* amorphous InGaZnO4 of low density (4.75 g/cm³), O atom (bonded to 1 In and 2 Ga; 3.98 Å from the defect) at an O vacancy holding two H (charge +2; as one H on metal and a hydroxyl; the missing O was bonded to 2 In and 1 Ga; nearest metals Ga at 1.7 Å, In at 2.0 Å, In at 2.4 Å, Ga at 3.3 Å and Zn at 3.8 Å): r²SCAN (remark: such values missed their lab check; a learned potential made the glass) electric quadrupole coupling constant C_Q of the O-17 nucleus 5.10 MHz, η_Q 0.80
* amorphous 1:1:2 indium-gallium-zinc oxide, O atom (bonded to 2 Ga and 1 Zn at 1.87 to 1.91 Å), defect-free, melt-quenched sample 6: r²SCAN (remark: such values missed their lab check; a learned potential made the glass) electric quadrupole coupling constant C_Q of the O-17 nucleus 6.82 MHz, η_Q 0.50
* amorphous 2:1:3 indium-gallium-zinc oxide, O atom (bonded to 1 In, 2 Ga and 1 Zn at 1.87 to 2.31 Å), defect-free, melt-quenched sample 1: r²SCAN (remark: such values missed their lab check; a learned potential made the glass) electric quadrupole coupling constant C_Q of the O-17 nucleus 2.17 MHz, η_Q 0.84